{"formula": "Sr2Y4Sb3N2", "sg": "I4/mmm", "xc": "r2SCAN+rVV10", "number of 4d electrons per yttrium atom in filled states": 1.8, "Y 4d-band center vs. EF (occupied states) [eV]": -3.05, "number of 5s electrons per antimony atom in filled states": 1.6, "Sb 5s-band center vs. EF (occupied states) [eV]": -9.68, "number of 5p electrons per antimony atom in filled states": 4.3, "Sb 5p-band center vs. EF (occupied states) [eV]": -2.80}
{"formula": "Bi1 Mg2 Sn1", "sg": "Cmcm, No. 63", "xc": "r2SCAN+rVV10", "V/N [A^3/atom]": 27.0}
{"formula": "Ba2 O6 Pd1 Pu1", "sg": "R-3, No. 148", "xc": "r2SCAN+U", "number of 5f electrons per plutonium atom in filled states": 4.8, "normalized first moment of the occupied Pu 5f projected density of states about the VBM [eV]": -1.81, "number of 2p electrons per oxygen atom in filled states": 4.9, "normalized first moment of the occupied O 2p projected density of states about the VBM [eV]": -3.02}
{"formula": "Mg2 Rh3 Zn1", "sg": "Cmmm, No. 65", "xc": "DFT (r2SCAN)", "ΔHf [eV per atom]": -0.46}